a-HfO2 on monolayer WS2, S atom (bonded to 3 W at 2.36 to 2.37 Å; 3.2 Å from the defect's centre; 1.4 Å into the monolayer WS2 from the other interface) at an S vacancy (charge 0; 1.5 Å into the monolayer WS2 from the interface) in a stack / r2SCAN ΔSCF on HSE06+D3(BJ) geometries (remark: atoms' shifts narrowly missed their lab check; one small model of the interface) / S 2p CLS referenced to the mean line inside the monolayer WS2 without the defect: -0.18 eV
wurtzite GaN (space group P63mc), Mg on Ga's site next to Si on Ga's site, charge 0, C1 symmetry / HSE06 at r2SCAN's lattice / average distance between the defect Si atom and 4 neighboring N atoms: 1.777 Å
MgCl2(10-14) surface, ligand transfer Cl* + Hdmae → dmae* + HCl (dmae = 2-dimethylaminoethoxide), which hands dmae to a top Mg atom (originally bonded to 5 Cl), surface area of 1.56 nm² per cell / transition-state theory on HSE06-D3(BJ)//r2SCAN+rVV10 (remark: r2SCAN+rVV10 missed its lab check on barriers; a lower path may exist) / log10 of the kinetic constant in s⁻¹ for the adsorbed molecule passing over the barrier at 150 °C: -1.9 / log10 of the kinetic constant in s⁻¹ for the adsorbed molecule passing over the barrier at 250 °C: 0.8 / log10 of the kinetic constant in s⁻¹ for the adsorbed molecule passing over the barrier at 350 °C: 2.7
amorphous In-Ga-O with In:Ga = 2:1, O atom (bonded to 4 In; 3.80 Å from the defect) at an O vacancy (charge +2; the missing O was bonded to 2 In and 1 Ga; nearest metals In at 2.0 Å, In at 2.1 Å, Ga at 2.4 Å, In at 2.9 Å and Ga at 3.4 Å) / DFT-r2SCAN (remark: not checked against measurements; a learned potential made the glass; includes a lasting rearrangement of the glass; without the cell's charged background, about 0.2 eV higher per unit of positive charge; with the core hole its sign may differ) / initial-state ΔBE(O 1s) vs. the O mean in the defect-free film: -0.12 eV / initial-state O 1s core-level shift (CLS) from the same atom's binding energy in the pristine structure: -0.08 eV
quartz-type GeO2, V_O, μ_tot(q = +1) = 1 μB, μ_tot(q = 0) = 0 μB, q = 0 in a metastable atomic configuration / DFT-HSE06 (remark: one charge is never the lowest (negative U); such energies were too low in their lab check) / vertical photoluminescence energy for electron capture at charge +1: 0.61 eV / E_abs for electron photoemission to the conduction band from q = 0 (vertical): 3.27 eV / Eem for hole capture at q = 0 (vertical, if radiative): 2.32 eV / vertical optical ionization energy, hole to the valence band, initial charge state +1: 4.97 eV
Ga2O3 (amorphous), Ga atom (bonded to 5 O at 1.88 to 2.02 Å), pristine, quenched model 5 / HSE06 on r2SCAN geometries (remark: such values missed their lab check; a learned potential made the glass) / ⁷¹Ga quadrupolar coupling constant C_Q: 10.2 MHz
Ga7AlAs8 (space group #216), P_As, ordered alloy, 16e site, 1Al+3Ga neighbours, mean bond 2.45 Å, μi set to the pure elemental phases / rev-vdW-DF2 with HSE06 band edges (remark: not checked against measurements) / defect formation energy at mid-gap: -0.18 eV / favored charge state for the Fermi level at the gap center: 0.00 e
gas-phase reaction BH3(py) → BH3 + pyridine, py: pyridine / a collision-limit estimate on r2SCAN-D4//PBE0-D3(BJ) (remark: not checked against measurements) / log10 of an upper bound on the high-pressure rate constant in s⁻¹ at 200 °C: 1.1
CH3 adsorbed on Al-terminated Al3Ta(110) precovered with 17.2 F per nm², in-plane cell area 1.4 nm² / rev-vdW-DF2 (remark: the surface itself rearranges; the layer rearranges into a lower form than its reference; an adsorbed state may be short-lived; the layer has a lower arrangement that the search missed; may include a further rebuilding of the surface; the layer is metastable) / net adsorbate charge (Bader partitioning of the electron density): -0.70 e / Δφ on adsorption: -0.09 eV / highest-frequency harmonic mode of the adsorbate: 3019 1/cm
amorphous Ga-Zn-O with Ga:Zn = 1:1, Zn atom (bonded to 5 O; 3.80 Å from the defect) at an O vacancy holding one H (charge -1; as H on metal; the missing O was bonded to 2 Ga and 1 Zn; nearest metals Ga at 1.8 Å, Ga at 1.8 Å, Zn at 2.4 Å, Zn at 3.0 Å and Zn at 3.3 Å) / LAK on r2SCAN geometries (remark: such values missed their lab check; a learned potential made the glass; metals trap two of the electrons) / ⁶⁷Zn quadrupole coupling constant (C_Q): -31.0 MHz
a-InGaZnO (In:Ga:Zn = 1:2:1), Ga atom (bonded to 4 O; 3.97 Å from the defect) at an O vacancy holding one H (charge -1; as H on metal; the missing O was bonded to 1 In and 2 Ga; nearest metals Ga at 1.9 Å, In at 2.0 Å, Ga at 2.5 Å, Zn at 2.7 Å and In at 3.1 Å) / LAK on r2SCAN geometries (remark: such values missed their lab check; a learned potential made the glass; metals trap two of the electrons, and in HSE06 such forms are almost never as stable as charge +1; includes a lasting rearrangement of the glass; the sign means little, as η is near 1) / ⁷¹Ga quadrupolar coupling constant C_Q: -17.8 MHz
a-InGaZnO (In:Ga:Zn = 1:4:1), metal with a share of the trapped electrons at an O vacancy (charge 0) / LAK ΔSCF on r2SCAN geometries (remark: not checked against measurements; a learned potential made the glass; some sites include a lasting rearrangement of the glass) / Zn 2p core-level shift (CLS) averaged over 4 Zn sites and referenced to the mean Zn binding energy in the defect-free film: 0.14 eV / lower end of the range of Zn 2p binding-energy shifts ΔEb at 4 Zn sites (zero at the Zn mean of the film without defects): -0.37 eV / Zn 2p core-level binding energy shift relative to the Zn average in the defect-free film (maximum over 4 sites where the atom is Zn): 0.48 eV / 1σ spread of the Zn 2p core-level binding-energy shift over 4 sites where that atom is Zn: 0.40 eV
β-Si3N4 (space group #176), Tc_Si, spin magnetic moments of 0 and 1 μB in charge states -1 and -2, respectively / DD-r2SCAN (remark: a lower electronic state was found; such values missed their lab check) / spectral width of the emission at T = 0 K (h⁺ capture, initial q = -2): 0.55 eV
MgZnO2 (Pmc21) with 6.25% of the Mg sites occupied by Ce (1.3×10²¹ cm⁻³), neutral dopants arranged periodically in an ordered alloy, fixed undoped r2SCAN cell, without spin-orbit interaction / LAK on r2SCAN geometries (remark: not checked against measurements) / magnetic moment per dopant atom: 1.02 Bohr magnetons / μ(Ce): 1.00 Bohr magnetons / magnetic moment on the atoms neighboring Ce: -0.04 Bohr magnetons
Co2Si (space group #62), randomly distributed substitutional Si on Co sites, starting from ferromagnetic order, with defects on 5% of cobalt positions, or 3.1 out of 100 sites in the crystal / DFT-PBEsol / shortest Si–Si distance: 2.33 Å / d_min(Si–Co): 2.15 Å / shortest Co–Co distance: 2.39 Å
fluorinated monoclinic HfO2(-111), with 18.3 F per nm², C atom (bonded to 3 H and S) of intact adsorbed MeSH, coverage 0.76 per nm² / HSE06 ΔSCF on r2SCAN+rVV10 geometries (remark: not checked against measurements; the surface is metastable, as it has a lower form; a bond of the surface opens) / core-level C 1s binding-energy shift (relative to C bonded to 3 H and S in gaseous MeSH): -0.02 eV